DFT results

With HSE06 hybrid DFT, we obtain for ScNiGa2 [Cmcm] (r2SCAN structure, axes a < c < b) a Fermi velocity averaged over the Fermi surface of 6.70 ×10⁵ m/s.